Computed values

PBEsol run on Pb₂CdSn₃Te₆ (space group P4/mmm), under uniaxial strain of -0.5% in the [110] direction finished: avg. transverse strain εT = 0.031 %
PBEsol run on LiAgIn₂Se₄ (space group I-4) finished: cell volume per atom = 26.5 A^3/atom